Computed values

Calculations on Ag₄Au₅Ge (space group P4/mmm, no. 123) with PET-OMat-S (machine-learned potential) yield a mean atomic volume of 18.0 Å3/atom.

Calculations on Ta substituting for Cd in Cu2CdSnTe4 (space group I-42m) (1 in 4) with GGA-PBEsol (remark: doubtful) yield a substitutional energy of 1.80 eV.

Calculations on the (11-20) surface of CaPtP (space group P63/mmc) (8.0 Å film) with HSE (remark: doubtful: it includes the strain energy of another functional's geometry) yield a surface energy σ of 1.22 J/m2.

With GGA-PBEsol, we obtain for Co₇Fe₂Si₃ (space group Immm, no. 71) a density ρ of 7.949 g/cm³, a mean NN distance of 2.381 Å, a lattice parameter a of 3.882 Å, a unit-cell edge length b of 5.614 Å, a cell parameter along the c axis of 11.66 Å and an avg. distance from Fe to its 8 NNs of 2.387 Å.